Calculated properties

formula & symmetry & theory & formation energy [eV/atom] & experiment \\
\hline
Pd$_2$ZrGa & Fm$\bar{3}$m, no. 225 & revPBE+D3 & -0.76 & - \\
Au$_2$HfAl & Fm$\bar{3}$m, no. 225 & hybrid DFT (HSE06) & -0.53 & - \\
GdAs & Fm$\bar{3}$m, no. 225 & vdW-DF2 & -1.53 & formation enthalpy = -74.4 kcal/mol, or -1.61 eV/atom (NaCl structure) \\
wurtzite-stannite Cu$_2$CdGeS$_4$ & - & DFT-PBE & -0.42 & - \\
ScAg$_2$ & I4/mmm, no. 139 & PET-MAD (a learned potential that was trained on r²SCAN), at its own relaxed structure and not DFT's & -0.28 & - \\
MgBr2 & P-3m1 & HSEsol & -1.68 & formation enthalpy = -524.3 kJ/mol (hexagonal, 298 K) \\
LaAl & Cmcm, no. 63 & RPBE & -0.41 & - \\
EuF3 & Pnma & HSEsol & -3.94 & formation enthalpy = -4.104 eV/atom \\